Computed values

Ba2CuAgC (No. 123) by PBEsol => C33 161.6 GPa, C44 15.06 GPa, intraband plasma frequency ω_p (isotropic average) 3.024 eV, intraband plasma frequency ω_p (E ∥ ab) 2.700 eV, c-axis unscreened plasma energy 3.585 eV, mean ρ_0 × λ over crystal directions 24.56 10⁻¹⁶ Ω m²
Zr3S2Se2Te2 (No. 156) by rVV10 => C33 42.28 GPa, C44 10.34 GPa, Hill-averaged Poisson ratio 0.252
CaRhAl5 (P4/mmm) by HSE06 => C33 158.6 GPa, C44 77.59 GPa, Hill-averaged Poisson ratio 0.193, polycrystalline longitudinal sound velocity 6.933 km s⁻¹, polycrystalline shear wave velocity 4.276 km s⁻¹, Debye temperature from elastic constants 534.8 K
Ti3WIn2 (No. 123) by PBEsol => C33 148.8 GPa, C44 84.74 GPa, intraband plasma frequency ω_p (isotropic average) 2.429 eV, intraband plasma frequency ω_p (E ∥ ab) 2.709 eV, mean ρ_0 × λ over crystal directions 23.12 10⁻¹⁶ Ω m², basal-plane resistivity scaling figure of merit (ρ_0λ) 21.46 10⁻¹⁶ Ω m²
CsAgHfF6 (No. 149) by PBEsol => C33 19.46 GPa, C44 8.34 GPa, Hill-averaged Poisson ratio 0.372, polycrystalline longitudinal sound velocity 2.478 km s⁻¹, polycrystalline shear wave velocity 1.120 km s⁻¹, Debye temperature from elastic constants 134.8 K
HfMoN (No. 129) by PBEsol => C33 503.5 GPa, C44 123.5 GPa, Hill-averaged Poisson ratio 0.260, polycrystalline longitudinal sound velocity 6.234 km s⁻¹, polycrystalline shear wave velocity 3.551 km s⁻¹, Debye temperature from elastic constants 500.9 K
VGa3 (No. 139) by HSE06 => C33 264.9 GPa, C44 84.03 GPa, Hill-averaged Poisson ratio 0.215, polycrystalline longitudinal sound velocity 5.837 km s⁻¹, polycrystalline shear wave velocity 3.516 km s⁻¹, Debye temperature from elastic constants 475.8 K
Pd2Ga3 (No. 164) by PBEsol => C33 217.6 GPa, C44 38.09 GPa, Hill-averaged Poisson ratio 0.340, polycrystalline longitudinal sound velocity 4.550 km s⁻¹, polycrystalline shear wave velocity 2.243 km s⁻¹, Debye temperature from elastic constants 297.1 K